Calculated properties

crystal & system & method & remark & result \\
\hline
a 5-atom Ru cluster on Si(111), with one CH3 on each top Si atom & lowest form found, unreacted with the surface & DFT-PBEsol & the same calculation in r2SCAN+rVV10 missed its lab check; may include a change of the surface itself; an atom lies within the surface; includes the cost of raising sunken adatoms to the surface & binding energy per atom against isolated adatoms (positive if bound) -1.95 eV; energy to detach one atom as an isolated adatom -0.20 eV \\
a 3-atom Cu cluster on Rh(111) & lowest form found, unreacted with the surface & r2SCAN+rVV10 & this method missed its lab check; the slab's magnetism may be an artefact; a cluster changed between flat and heaped in this method & binding energy per atom against isolated adatoms (positive if bound) 0.29 eV; energy to detach one atom as an isolated adatom 0.58 eV; energy per atom relative to the bulk metal 0.40 eV; binding energy per atom against free atoms (positive if bound) 3.73 eV \\
Pt(111)-supported Ag4 cluster & lowest-lying isomer found, unreacted with the support & DFT-PBEsol & the same calculation in r2SCAN+rVV10 missed its lab check & binding energy per atom against isolated adatoms (positive if bound) 0.15 eV; energy to detach one atom as an isolated adatom 0.24 eV; energy per atom relative to the bulk metal 0.05 eV; binding energy per atom against free atoms (positive if bound) 3.04 eV; energy to split into adsorbed clusters of 2 and 2 atoms 0.44 eV \\
a 2-atom Sb cluster on bare cubic TaN(100), distorted & lowest form found, unreacted with the surface & RPBE & the same calculation in r2SCAN+rVV10 missed its lab check; a soft, vacancy-free slab, unlike the real crystal & binding energy per atom against isolated adatoms (positive if bound) 0.49 eV; energy to detach one atom as an isolated adatom 0.99 eV; binding energy per atom against free atoms (positive if bound) 2.69 eV \\